Simulation summary

With r2SCAN+rVV10 with HSE06 band edges, we obtain for P-6m2 MoP(0001) on Pnma Zr3N4(100) (remark: this method failed a lab check: a barrier's change between two metals on one substrate) an E_c − E_F at the interface of 0.132 eV and an E_F − E_v at the interface of 1.82 eV.

With r²SCAN, we obtain for a-SiO2/a-HfO2 (oxide layer: 50% Ac + 50% Pm) (remark: a learned potential made the glass) a V_th shift of -0.607 V, a thickness added by the inserted layer of 3.01 Å and an energy difference ΔE per cation relative to the parent oxide crystal of -0.436 eV.

With r2SCAN+rVV10, we obtain for a Nb4AlC3 (0001)/PtCoO2 (01-12) junction a work per unit area to separate the interface into two free surfaces of 4.06 J/m^2, a shortest interatomic distance across the interface of 2.04 Å and a contact potential difference of -0.508 eV.

Calculations on InAs/AlAs0.4375Sb0.5625 on InAs(001) with HSE06 with spin–orbit coupling yield a conduction band step from InAs to AlAs0.4375Sb0.5625 of 1.08 eV, a valence band step from AlAs0.4375Sb0.5625 to InAs of -0.0479 eV, a theoretical E_g(InAs) of 0.300 eV and a theoretical E_g(AlAs0.4375Sb0.5625) of 1.34 eV.

Calculations on an YbSi2 (10-11)/Ga2AsP (100) [zincblende (110)] junction with r2SCAN+rVV10 (remark: this method failed a lab check: work of separation) yield a work per unit area to separate the interface into two free surfaces of 1.30 J/m^2.

With r2SCAN+rVV10, we obtain for I4/mcm Ta5Si3(211) on R-3m RbSmS2(10-14) (remark: this method failed a lab check: work of separation) a work per unit area to separate the interface into two free surfaces of 1.22 J/m^2.

With r2SCAN+rVV10 with HSE06 band edges, we obtain for InOBr/SiH bilayer (remark: this method failed a lab check: barrier for holes) a valence band step from InOBr to SiH of 2.41 eV.

Calculations on the Si0.09375Ge0.90625–Si0.125Ge0.875 heterointerface, pseudomorphic on Si(001) with HSE06 with spin–orbit coupling yield a conduction band step from Si0.09375Ge0.90625 to Si0.125Ge0.875 of -0.0120 eV, a valence band step from Si0.125Ge0.875 to Si0.09375Ge0.90625 of 0.0335 eV, a theoretical E_g(Si0.09375Ge0.90625) of 0.513 eV and a theoretical E_g(Si0.125Ge0.875) of 0.534 eV.

Calculations on a ZrTe2 (0001)/Lu2O3 (110) junction with r2SCAN+rVV10 (remark: this method failed a lab check: work of separation) yield a work per unit area to separate the interface into two free surfaces of 0.467 J/m^2.

Calculations on the interface between Pt (111) and K-terminated cubic perovskite-type KMgF3 (001) with r2SCAN+rVV10 (remark: this method failed a lab check: a work of adhesion's change between two substrates) yield a reversible work per unit area to separate the interface into two free surfaces of 0.400 J/m^2, a W_ad (capped at 2γ_metal) of 0.405 J/m^2 and an equilibrium contact angle of 144 degrees.

Calculations on SiS2 (010) grown on Ge (110), coincidence cell 4 with r2SCAN+rVV10 with HSE06 band edges yield a valence band step from Ge to SiS2 of -2.40 eV and a conduction band step from Ge to SiS2 of 0.801 eV.

Calculations on the interface between Au (111) and wurtzite-type ZnO (10−10) with r2SCAN+rVV10 (remark: this method failed a lab check: a work of adhesion's change between two substrates) yield a reversible work per unit area to separate the interface into two free surfaces of 1.24 J/m^2, a W_ad (capped at 2γ_metal) of 1.24 J/m^2 and an equilibrium contact angle of 89.3 degrees.

With r2SCAN+rVV10, we obtain for a Nb2AlC (0001)/SiSe2 (100) junction (remark: this method failed a lab check: work of separation) a work per unit area to separate the interface into two free surfaces of 2.56 J/m^2.

With r2SCAN+rVV10, we obtain for a Ta3N5 (110)/CaWO4 (001) junction a work per unit area to separate the interface into two free surfaces of 0.949 J/m^2, a shortest interatomic distance across the interface of 2.03 Å and an interface dipole potential step ΔV of 0.336 eV.

With r²SCAN, we obtain for a-SiO2/a-HfO2 (oxide layer: 50% Al + 50% Ge) (remark: a learned potential made the glass) a V_th shift of 0.237 V, a thickness added by the inserted layer of 2.35 Å and an energy difference ΔE per cation relative to the parent oxide crystal of 0.337 eV.

Calculations on I4/mmm Ba2SnO4(001) on P42/mnm MgF2(100) with r2SCAN+rVV10 with HSE06 band edges yield a valence band step from MgF2 to Ba2SnO4 of 6.65 eV and a conduction band step from MgF2 to Ba2SnO4 of 1.44 eV.